DFT results

When the K–Xe pair (neutral atoms, isolated) (lowest electronic state found, relative to the separated-atom limit) is calculated with scalar-relativistic CCSD(T) (remark: not checked against measurements), the interaction energy at a separation of 0.4 Å is 3272.7 eV, the interaction energy at a separation of 0.45 Å is 2391.3 eV, the interaction energy at a separation of 0.5 Å is 1798.6 eV, the interaction energy at a separation of 0.6 Å is 1040.8 eV, the interaction energy at a separation of 0.7 Å is 631.8 eV and the interaction energy at a separation of 0.8 Å is 411.8 eV.
We ran scalar-relativistic LDA on the Mn–Hg pair (neutral atoms, isolated) (lowest electronic state found, relative to the separated-atom limit) (remark: not checked against measurements) and found that its interaction energy at a separation of 0.7 Å is 756.8 eV, its interaction energy at a separation of 0.8 Å is 439.6 eV, its interaction energy at a separation of 0.9 Å is 267.0 eV, its interaction energy at a separation of 1 Å is 168.1 eV, its interaction energy at a separation of 1.1 Å is 108.8 eV and its interaction energy at a separation of 1.2 Å is 72.02 eV.
When the Al–Tl pair (neutral atoms, isolated) (lowest electronic state found, relative to the separated-atom limit) is calculated with scalar-relativistic LDA (remark: not checked against measurements; lacks spin-orbit coupling, which matters here), the interaction energy at a separation of 1 Å is 130.2 eV, the interaction energy at a separation of 1.1 Å is 83.01 eV, the interaction energy at a separation of 1.2 Å is 53.73 eV, the interaction energy at a separation of 1.3 Å is 35.17 eV, the interaction energy at a separation of 1.4 Å is 23.10 eV and the interaction energy at a separation of 1.5 Å is 15.05 eV.
We ran scalar-relativistic r²SCAN on an isolated pair of neutral Ge atoms (lowest electronic state found, relative to the separate atoms) (remark: not checked against measurements) and found that its interaction energy at a separation of 0.6 Å is 898.5 eV, its interaction energy at a separation of 0.7 Å is 527.8 eV, its interaction energy at a separation of 0.8 Å is 297.2 eV, its interaction energy at a separation of 0.9 Å is 170.9 eV, its interaction energy at a separation of 1 Å is 102.0 eV and its interaction energy at a separation of 1.1 Å is 62.60 eV.